La3GeS2 in No. 164, (11-20) surface, slab thickness = 10.6 Å / LDA / work function φ: 3.0 eV
Zr4YN4 in No. 87, (001) surface, slab thickness = 6.8 Å / PBEsol / work function φ: 2.4 eV
Cu4Zr3Sc in No. 123, (110) surface, slab thickness = 11.3 Å / optB88-vdW / work function φ: 3.9 eV
Rh3Ir, slab cut parallel to the (111) plane, thickness of about 11 Å, with substitution of the outermost Ir by Sb / PBEsol / work function φ: 4.8 eV
Ga3CuGd in No. 107, (100) surface, slab thickness = 8.2 Å / HSE06 / work function φ: 4.2 eV
GaFe5 in No. 65, (100) surface, slab thickness = 7.8 Å / HSE06 / work function φ: 4.5 eV
NiCoFe3 in No. 160, (11-20) surface, slab thickness = 4.9 Å / r2SCAN (remark: not the ground state) / work function φ: 4.2 eV
IrRuSrSi2 in No. 119, (100) surface, slab thickness = 10.4 Å / MVS / work function φ: 3.9 eV